Simulation summary

Task: estimate the r2SCAN result for the point defect C_i in Tb2MgNi9Ga3B3 (space group R-3m) (remark: 4f moments left out).
Answer: change in the cell's net magnetic moment due to a single carbon interstitial 0.00 Bohr magnetons